Formula & Symmetry & System & Functional & Remark & Relaxation energy (charge +1, from the geometry of charge 0) [eV] & Huang Rhys factor (charge +1, from the geometry of charge 0) & Effective phonon energy (charge +1, along the +1/0 configuration coordinate) [meV] & Relaxation energy (charge 0, from the geometry of charge +1) [eV] & Huang Rhys factor (charge 0, from the geometry of charge +1) & Effective phonon energy (charge 0, along the +1/0 configuration coordinate) [meV] \\
\hline
monoclinic hafnium dioxide & P2$_1$/c, No. 14 & cobalt interstitial, net magnetization 2 μB (q = +1), 1 μB (q = 0), metastable geometry for q = 0 & HISS & such values missed their lab check & 1.11 & 44 & 20 & 1.06 & 38 & 23 \\